Within HSEsol, Ni3PtPd3Al [C2/c] is found to have a spin polarization near the Fermi level of -23.59 % and a maximum spin magnetic moment on a single atom of 1.093 μ_B.